orthorhombic ordered Cd₀.₅Zn₀.₅S (space group Pmn2₁) by r2SCAN -> elastic constant (C11) 99.0 GPa, elastic constant (C12) 55.9 GPa, elastic constant (C13) 43.4 GPa, elastic constant (C22) 109 GPa, elastic constant (C23) 47.2 GPa, elastic constant (C33) 111 GPa